DFT results

With r2SCAN+rVV10, we obtain for In2CO (R-3m, #166) a density of states within about 0.2 eV of the Fermi level of 0.099 states/eV per atom.
With r2SCAN+rVV10, we obtain for C5FeS5 (C2/c) a lowest optical phonon at the zone centre (negative if imaginary) of 28.96 cm⁻¹.
Calculations on TiPt5P (P4/mmm, #123) with MS2 yield a calculated band gap of 0.0 eV.
Calculations on K4Au2PBi (Amm2, #38) (+2% strain along [100], no Poisson relaxation) with DFT-PBEsol yield an energy relative to the unstrained cell of 0.789 meV/atom and a uniaxial stress, positive in tension of 0.440 GPa.
Calculations on Mn5Fe (Cmmm) with DFT-PBEsol (remark: doubtful) yield a lowest optical phonon at the zone centre (negative if imaginary) of 162.1 cm⁻¹.
With DFT-r2SCAN, we obtain for MoAg4 (I4/m) a volume of 17 Å³/atom.
Calculations on RuPdP (F-43m, #216) with WC (remark: doubtful: it includes the strain energy of another functional's geometry) yield a formation energy of -0.5 eV/atom.
Calculations on Ba2MgSe2F2 (P-4m2) with SevenNet-0+D3(BJ) (machine-learned potential) (remark: without LO-TO splitting) yield a highest zone-center phonon frequency of 310 cm-1.